First-principles data

Ni_3 on clean tetragonal W2N(001) (β-Mo2N structure), putative global minimum, unreacted with the surface
functional: r2SCAN+rVV10
remark: this method missed its lab check; rests on an intact structure that is metastable against reacting with the surface; the slab's magnetism may be an artefact; the surface is metastable, as it has a lower form
binding energy per atom relative to isolated adatoms (positive = bound): 0.07 eV
binding energy of one atom to the rest of the adsorbed cluster, relative to an isolated adatom (positive if bound): 0.55 eV
E_form per atom (vs. bulk metal): 0.29 eV
per-atom atomisation energy of the adsorbed cluster into gas-phase atoms, leaving the clean slab: 4.56 eV

4-atom Ta nanocluster on the hydroxylated α-Al2O3(0001) surface carrying 15.3 bridging OH per nm², putative global minimum, unreacted with the surface
functional: r2SCAN+rVV10
remark: this method missed its lab check; rests on an intact structure that is metastable against reacting with the surface
binding energy per atom relative to isolated adatoms (positive = bound): 3.15 eV
binding energy of one atom to the rest of the adsorbed cluster, relative to an isolated adatom (positive if bound): 5.08 eV
E_form per atom (vs. bulk metal): 3.65 eV
per-atom atomisation energy of the adsorbed cluster into gas-phase atoms, leaving the clean slab: 4.65 eV
fragmentation energy into adsorbed clusters of 2 and 2 atoms: 5.91 eV

2-atom Ir cluster on bare bixbyite In2O3(111), lowest energy found, reactions with the surface allowed
functional: PBEsol
remark: the same calculation in r2SCAN+rVV10 missed its lab check; it reacts with the surface, and a lower structure may well be missing
binding energy per atom relative to isolated adatoms (positive = bound): 0.45 eV
E_form per atom (vs. bulk metal): 2.50 eV
per-atom atomisation energy of the adsorbed cluster into gas-phase atoms, leaving the clean slab: 5.88 eV

cluster of 4 Cu atoms on the bare InP(110) surface, putative global minimum, unreacted with the surface
functional: HSE06+D3(BJ)//r2SCAN+rVV10
remark: the same calculation in r2SCAN+rVV10 missed its lab check; an atom lies within the surface; includes the cost of raising sunken adatoms to the surface; rests on an intact structure that is metastable against reacting with the surface
binding energy per atom relative to isolated adatoms (positive = bound): 0.58 eV